Calculated properties

1. Ca₂ScAg₃ (space group #123): GGA-PBEsol formation energy from the elements -0.29 eV atom⁻¹
2. Cs₂PdF₆ (space group #164): r2SCAN meta-GGA formation energy from the elements -2.36 eV atom⁻¹
3. ScRhPt₂ (space group #123): HSE06 hybrid DFT formation energy from the elements -1.09 eV atom⁻¹
4. Ca₄YScTe₆ (space group #12): r2SCAN+SOC formation energy from the elements -1.71 eV atom⁻¹
5. sodium zinc arsenate (space group #82): PBEsol+D3(BJ) (remark: doubtful: it includes the strain energy of another functional's geometry) formation energy from the elements -1.56 eV atom⁻¹
6. GaAlPSb (space group R3m): PET-MAD-S 1.6 (machine-learned potential) formation energy from the elements -0.38 eV atom⁻¹
7. SrPtZn₂ (space group #166): GGA-PBEsol formation energy from the elements -0.51 eV atom⁻¹
8. strontium hexafluorozirconate (space group #149): MS2 (remark: doubtful: it includes the strain energy of another functional's geometry) formation energy from the elements -3.76 eV atom⁻¹